First-principles data

1. Ni4Au2Sn7 in C2/m: DFT (PBEsol) Debye characteristic temperature from elastic data 268.2 K
2. strontium bismuth oxide (Sr₃Bi₂O) in Cmcm: DFT (PBEsol) Debye characteristic temperature from elastic data 190.2 K
3. W3CrB4 in Imm2: DFT (PBEsol) Debye characteristic temperature from elastic data 611.8 K
4. titanium tantalum silicide (Ti₂TaSi₆) in C222: DFT (PBEsol) Debye characteristic temperature from elastic data 667.5 K
5. ordered Cd₀.₆Hg₀.₄S in Imm2: Stillinger-Weber (force field) Debye characteristic temperature from elastic data 269.8 K
6. Al3InGe4O14 in R-3m: MACE-MPA-0 (machine-learned potential) Debye characteristic temperature from elastic data 516.4 K
7. BaCaAuO₂Cl in P2/m: hybrid DFT (HSE06) Debye characteristic temperature from elastic data 221.4 K
8. Ca₂SnSiO₆ in C2/m: DFT (r2SCAN) Debye characteristic temperature from elastic data 678.2 K
9. Mg3Te2Se in Immm: PET-OMat-S (machine-learned potential) Debye characteristic temperature from elastic data 306.2 K
10. Be₂Zn₃SSe₄ in Imm2: PET-OMat-S (machine-learned potential) Debye characteristic temperature from elastic data 342.9 K
11. intermetallic Fe₅Mn₂Ni₅ in C2/m: PET-OMat-S (machine-learned potential) Debye characteristic temperature from elastic data 467.0 K
12. Na₂CdSTe in P3m1: DFT (PBEsol) Debye characteristic temperature from elastic data 207.4 K